| compound | system | method | remark | reaction enthalpy at 298 K [eV] |
|---|---|---|---|---|
| reaction 1/2 [NiCl2]2(g) + 3/4 Si2H6(g) → NiSi(s) + 1/2 SiCl4(g) + 9/4 H2(g) | - | ωB97M(2) with measured sublimation enthalpies and rev-vdW-DF2's formation energy of the solid | the same calculation in ωB97M-V missed its lab check | -3.29 |
| reaction Mo(PhEt)2(g) + 22 CH3CH(CH3)OH(g) → Mo(s) + 22 CH3C(CH3)O(g) + 16 CH4(g) | PhEt: ethylbenzene | CCSD(T) with measured sublimation enthalpies | - | -1.07 |
| reaction Rh(CH2CHCH2)3(g) + 51/4 O2(g) → Rh(s) + 9 CO2(g) + 15/2 H2O(g) | - | CCSD(T) with measured sublimation enthalpies | - | -58.48 |
| reaction Ru(CH2CHCHCH2)(PhEt)(g) + 24 O3(g) → Ru(s) + 12 CO2(g) + 8 H2(g) + 24 O2(g) | PhEt: ethylbenzene | CCSD(T) with measured sublimation enthalpies | - | -86.75 |
| reaction IrCp(CO)2(g) + 15/2 H2(g) → Ir(s) + 2 CO(g) + 5 CH4(g) | - | ωB97M-V with measured sublimation enthalpies | this method missed its lab check | -4.79 |
| reaction Sc(Me-amd)Cp2(g) + 23/4 [AlH(CH3)2]2(g) → Al3Sc(s) + 12/5 AlCp(g) + 61/10 Al(CH3)3(g) + 2 HCN(g) + 59/10 H2(g) + 47/10 CH4(g) | Me-amd: N,N'-dimethylacetamidinate | ωB97M-V with measured sublimation enthalpies and rev-vdW-DF2's formation energy of the solid | this method missed its lab check | 8.12 |
| reaction TiCl4(g) + 14/3 Al(CH3)2Cl(g) + 7/2 H2(g) → TiAl(s) + 7/3 Al(CH3)Cl2(g) + 4/3 AlCl3(g) + 7 CH4(g) | - | CCSD(T) with measured sublimation enthalpies and rev-vdW-DF2's formation energy of the solid | - | -4.49 |
| reaction MoCl4(g) + 3 SiH4(g) → MoSi2(s) + SiCl4(g) + 6 H2(g) | - | ωB97M(2) with measured sublimation enthalpies and rev-vdW-DF2's formation energy of the solid | the same calculation in ωB97M-V missed its lab check | -5.28 |
| reaction 31 Ni(tmeda)Cl2(g) + 6 Si2Cl6(g) + 49 H2(g) → Ni31Si12(s) + 31 tmeda(g) + 98 HCl(g) | tmeda: tetramethylethylenediamine | ωB97M-V with measured sublimation enthalpies and rev-vdW-DF2's formation energy of the solid | this method missed its lab check | 41.13 |
| reaction CoH(PF3)4(g) + 1/2 AlCl3(g) → Co(s) + 1/2 AlCl(g) + 4 PF3(g) + HCl(g) | - | ωB97M-V with measured sublimation enthalpies | this method missed its lab check | 2.52 |
| reaction 6 Al(CH3CH(CH2)CH3)3(g) + Ru(tmm)(CO)3(g) → RuAl6(s) + 7 CH3CH(CH3)CH3(g) + 12 CH3C(CH2)CH3(g) + 3 CO(g) + H2(g) | tmm: trimethylenemethane | CCSD(T) with measured sublimation enthalpies and rev-vdW-DF2's formation energy of the solid | - | 0.84 |
| the reaction 2 Ru(Me-amd)2(CO)2(g) + 3 SiH4(g) → Ru2Si3(s) + 6 C2H4(g) + 4 HCN(g) + 4 CO(g) + 4 H2(g) + 4 NH3(g) | Me-amd: N,N'-dimethylacetamidinate | ωB97M-V with measured sublimation enthalpies and rev-vdW-DF2's formation energy of the solid | this method missed its lab check | 3.78 |
| reaction Ti(N(CH3)2)4(g) + 2 SiCl4(g) + 2 H2(g) → TiSi2(s) + 4 CH3NCH2(g) + 8 HCl(g) | - | ωB97M(2) with measured sublimation enthalpies and rev-vdW-DF2's formation energy of the solid | the same calculation in ωB97M-V missed its lab check | 9.99 |
| reaction 4/3 Al(N(CH3)2)3(g) + 1/2 [RhCl(PF3)2]2(g) → RhAl(s) + 1/3 AlCl3(g) + 2 PF3(g) + 4 CH3NCH2(g) + 2 H2(g) | - | ωB97M(2) with measured sublimation enthalpies and rev-vdW-DF2's formation energy of the solid | the same calculation in ωB97M-V missed its lab check | 3.53 |
| reaction 3 RhCl(PF3)2(g) + 11 SiH3Cl(g) → Rh3Si4(s) + 6 PF3(g) + 7 SiCl2(g) + 33/2 H2(g) | - | ωB97M(2) with measured sublimation enthalpies and rev-vdW-DF2's formation energy of the solid | the same calculation in ωB97M-V missed its lab check | 1.70 |